Computed values

DFT-r2SCAN run on C40 niobium disilicide, (11-20) slab finished: surface energy γ = 2.18 J/m²
DFT-r2SCAN run on Al2 In1 K1 Te4 (I422), (110) slab finished: surface energy γ = 0.14 J/m²
DFT-r2SCAN run on Al2 Li3 Zn1 (P21/m), (001) slab finished: surface energy γ = 0.88 J/m²
r²SCAN+rVV10 run on Ca1 Ge4 O12 Y2 (Cmme), (021) slab finished: surface energy γ = 1.34 J/m²
r²SCAN+U run on NiV2O6 (nickel(II) metavanadate) (C2/c), (100) slab finished: surface energy γ = 0.60 J/m²
DFT-r2SCAN run on B1 Fe1 Tb1 (Pnma), (102) slab finished: surface energy γ = 1.50 J/m²
DFT-r2SCAN run on Ba3 N2 O12 Si6 (P-3), (11-21) slab finished: surface energy γ = 0.98 J/m²
DFT-r2SCAN run on FeNi8 (I4/mmm), (211) surface finished: surface energy γ = 2.52 J/m²
DFT-r2SCAN run on Au1 Cs3 Ge4 (Pmmn), (110) slab finished: surface energy γ = 0.22 J/m²
r²SCAN+rVV10 run on Be1 Cu2 Sn1 Te4 (I-4), (102) slab (remark: may be polar) finished: surface energy γ = 0.56 J/m²
DFT-r2SCAN run on C1 Ta1 Ti2 (C2/m), (001) slab finished: surface energy γ = 2.37 J/m²
r²SCAN+U+rVV10 run on F6 Hg3 S2 Ti1 (P-3m1), (10-11) slab (remark: perhaps lowered by a distortion) finished: surface energy γ = 0.27 J/m²
r²SCAN+rVV10 run on Nd2 Pb1 Se8 Si2 (C2/c), (11-1) slab finished: surface energy γ = 0.35 J/m²
DFT-r2SCAN run on Ag5Au5Zn2 (C2/m), (010) surface finished: surface energy γ = 1.02 J/m²
r²SCAN+rVV10 run on Nb5 Sb4 (I4/m), (110) slab finished: surface energy γ = 0.97 J/m²
DFT-r2SCAN run on Ga1 Mn1 Ni2 (I4/mmm), (112) slab finished: surface energy γ = 1.68 J/m²
r²SCAN+D4 run on SiSe (silicon monoselenide) (Pnma), (011) slab finished: surface energy γ = 0.17 J/m²
r²SCAN+rVV10 run on La2ReO5 (I4/m), (101) surface finished: surface energy γ = 1.16 J/m²
DFT-r2SCAN run on Al1 B1 F2 O3 Ra1 (P-62c), (10-10) slab finished: surface energy γ = 0.83 J/m²
r²SCAN+U run on Mg3WO6 (R-3), (12-32) surface finished: surface energy γ = 1.18 J/m²
DFT-r2SCAN run on Hf1 Nb5 (Cmmm), (100) slab finished: surface energy γ = 2.11 J/m²
DFT-r2SCAN run on B1 Co6 Si2 (P-62m), (21-30) slab finished: surface energy γ = 2.43 J/m²
DFT-r2SCAN run on Si1 W1 (P4/nmm), (103) slab finished: surface energy γ = 2.76 J/m²
r²SCAN+rVV10 run on TbScTe (P4/nmm), (100) surface finished: surface energy γ = 1.11 J/m²
DFT-r2SCAN run on LuZrGe4 (Amm2), (115) surface finished: surface energy γ = 1.39 J/m²
DFT-r2SCAN run on Dy1 O2 Rb1 (R-3m), (10-11) slab finished: surface energy γ = 0.81 J/m²
DFT-r2SCAN run on LuAgTe2 (P3m1), (11-20) surface finished: surface energy γ = 0.44 J/m²
DFT-r2SCAN run on Cr1 Nd1 O4 Sr1 (I4mm), (001) slab (remark: may be polar) finished: surface energy γ = 1.25 J/m²
r²SCAN+rVV10 run on Ag2 Mg1 S4 Si1 (Pc), (010) slab finished: surface energy γ = 0.48 J/m²
r²SCAN+rVV10 run on ordered Hg0.2Cd0.8Te (I-4), (130) slab finished: surface energy γ = 0.43 J/m²
r²SCAN+rVV10 run on Cd3 In2 Se6 (R3), (10-10) slab finished: surface energy γ = 0.53 J/m²
DFT-r2SCAN run on In1 N2 Ti3 (P63/mmc), (20-21) slab finished: surface energy γ = 1.64 J/m²